Crystal & System & Functional & Remark & Reaction energy for uptake of the ligand [eV] \\
\hline
bare monoclinic ZrO2(-111) & reaction Zr(dmae)* + Hdmae(g) → Zr(dmae)2* + H* (on O) (dmae = 2-dimethylaminoethoxide) at a top Zr atom (originally bonded to 6 O), 1.33 nm² cell & ωB97M-V//r²SCAN+rVV10 & not checked against measurements; a state may be metastable; crowded by its periodic images & -1.92 \\